Calculated properties

1. zinc blende CdTe in F-43m, tellurium interstitial (Te_i), charge 0: r²SCAN (remark: such values missed their lab check, which had only other elements) initial-state Te 3d core-level binding-energy shift relative to the perfect crystal, averaged over 2 atoms 4.9 Å from the defect center 0.09 eV, initial-state Cd 3d core-level binding-energy shift relative to the perfect crystal, averaged over 2 atoms 5.3 Å from the defect center 0.00 eV, initial-state Cd 3d core-level binding-energy shift relative to the perfect crystal, averaged over 2 atoms 5.4 Å from the defect center -0.01 eV